{"formula": "AsBr2ClSr3", "sg": "P4/mmm", "case": "point defect S_Br, 1 in every 8 substituted", "xc": "HSE06", "remark": "doubtful: it includes the strain energy of another functional's geometry", "substitution energy E_sub [eV]": 1.87}